Calculated properties

| compound | symmetry | theory | remark | magnetic moment [μB/atom] | expt. |
|---|---|---|---|---|---|
| orthorhombic C2Re2V | Cmcm | r2SCAN | - | 0.00 | - |
| cubic MoS3 | Im-3 | PBE | - | 0.00 | - |
| rhombohedral BaLu3N5Zr | R3m | r2SCAN | - | 0.00 | - |
| hexagonal BCo4Gd | P6/mmm | r2SCAN | - | 0.41 | saturation moment per atom = 0.542 μB |
| cubic Mg3Ru | Pm-3m | r2SCAN | - | 0.35 | - |
| monoclinic CrMn3S5Zn | C2 | r2SCAN | - | 0.00 | - |
| A15 GeNb3 | Pm-3n | r2SCAN | the magnetic order is undecided | 0.13 | - |
| rhombohedral Al6Cs4O11 | R-3m | r2SCAN | - | 0.00 | - |